Computed values

crystal  space group  case  method  result  lab value
HfNBr  P4/nmm  -  r2SCAN+rVV10  volumetric mass density 7.95 g/cm3; ΔE vs. competing phases 180 meV per atom; crystal binding energy relative to isolated atoms 6.09 eV atom⁻¹  -
Ni2O3  R-3  -  r2SCAN+U  volumetric mass density 6.04 g/cm3; ΔE vs. competing phases 29 meV per atom  Ni2O3 (phase not stated): density = 4.83 g/cm³
CsPd3Se3S  P3m1  -  r2SCAN  volumetric mass density 5.18 g/cm3; ΔE vs. competing phases 82 meV per atom; crystal binding energy relative to isolated atoms 3.53 eV atom⁻¹; D(EF) 0.92 per eV per atom  -
LuIr3B2  P6/mmm  -  r2SCAN  volumetric mass density 16.25 g/cm3; crystal binding energy relative to isolated atoms 7.08 eV atom⁻¹; D(EF) 0.30 per eV per atom  -
EuZrNbB6  P6mm  -  r2SCAN  volumetric mass density 6.96 g/cm3; ΔE vs. competing phases 27 meV per atom; crystal binding energy relative to isolated atoms 6.46 eV atom⁻¹; D(EF) 0.31 per eV per atom  -
WFeB  P-62m  NSP calculation  PBE  volumetric mass density 13.37 g/cm3; crystal binding energy relative to isolated atoms 6.88 eV atom⁻¹; D(EF) 0.80 per eV per atom  -
Ti3Co7B2  R-3m  -  PBE  volumetric mass density 7.23 g/cm3; ΔE vs. competing phases 84 meV per atom; crystal binding energy relative to isolated atoms 5.69 eV atom⁻¹; D(EF) 0.72 per eV per atom  -
Sc2Ni3Si  P6_3/mmc  -  r2SCAN  volumetric mass density 5.98 g/cm3; ΔE vs. competing phases -37 meV per atom; crystal binding energy relative to isolated atoms 5.18 eV atom⁻¹; D(EF) 0.45 per eV per atom  -
LiMnCrO4  Imma  -  r2SCAN  volumetric mass density 4.34 g/cm3; ΔE vs. competing phases -32 meV per atom; crystal binding energy relative to isolated atoms 5.12 eV atom⁻¹  -
Sr2HfTiO6  P4cc  -  r2SCAN  volumetric mass density 6.41 g/cm3; ΔE vs. competing phases 18 meV per atom; crystal binding energy relative to isolated atoms 6.70 eV atom⁻¹  -
K5GaTi2O8  P-1  NSP calculation  r2SCAN+rVV10  volumetric mass density 2.66 g/cm3; crystal binding energy relative to isolated atoms 4.89 eV atom⁻¹  -
Na14Cd2O9  P-3  -  r2SCAN  volumetric mass density 3.12 g/cm3; ΔE vs. competing phases 2 meV per atom; crystal binding energy relative to isolated atoms 3.08 eV atom⁻¹  -
NaBeN  P4_2/mmc  -  r2SCAN+rVV10  volumetric mass density 2.11 g/cm3; ΔE vs. competing phases 291 meV per atom; crystal binding energy relative to isolated atoms 3.75 eV atom⁻¹  -
Cu2In2TiS4  P4_2/mcm  -  r2SCAN+rVV10  volumetric mass density 4.60 g/cm3; ΔE vs. competing phases 127 meV per atom; crystal binding energy relative to isolated atoms 4.14 eV atom⁻¹  -
K2CuAuBr6  P2_1  -  r2SCAN+rVV10  volumetric mass density 4.74 g/cm3; ΔE vs. competing phases 31 meV per atom; crystal binding energy relative to isolated atoms 2.83 eV atom⁻¹  -
ZnBe2MoN4  I-4  -  r2SCAN+rVV10  volumetric mass density 5.02 g/cm3; crystal binding energy relative to isolated atoms 5.07 eV atom⁻¹  -
SrCu2Pb2  P4/nmm  -  r2SCAN  volumetric mass density 8.77 g/cm3; ΔE vs. competing phases 116 meV per atom; crystal binding energy relative to isolated atoms 3.25 eV atom⁻¹; D(EF) 0.41 per eV per atom  -
CaV2O6  C2/m  -  r2SCAN+rVV10  volumetric mass density 3.27 g/cm3; crystal binding energy relative to isolated atoms 6.08 eV atom⁻¹  -
LiCo3S8  R-3  -  r2SCAN  volumetric mass density 4.18 g/cm3; ΔE vs. competing phases 14 meV per atom; crystal binding energy relative to isolated atoms 3.81 eV atom⁻¹; D(EF) 0.26 per eV per atom  -
Ba2GeSe4  P2_1/m  -  PBE  volumetric mass density 4.68 g/cm3; ΔE vs. competing phases 11 meV per atom; crystal binding energy relative to isolated atoms 3.93 eV atom⁻¹  -
FeTiN2  R-3m  -  r2SCAN+rVV10  volumetric mass density 5.78 g/cm3; crystal binding energy relative to isolated atoms 5.93 eV atom⁻¹; D(EF) 0.27 per eV per atom  -
Rb4Mn3Br12  R-3m  -  r2SCAN+U+rVV10  volumetric mass density 4.19 g/cm3; ΔE vs. competing phases 24 meV per atom; D(EF) 0.25 per eV per atom  -
CuNb2Se4  Pnnm  -  r2SCAN+rVV10  volumetric mass density 6.95 g/cm3; ΔE vs. competing phases 33 meV per atom; crystal binding energy relative to isolated atoms 4.92 eV atom⁻¹; D(EF) 0.51 per eV per atom  -
MgV3O4  P4/mmm  -  r2SCAN+U  volumetric mass density 5.03 g/cm3; ΔE vs. competing phases 18 meV per atom  -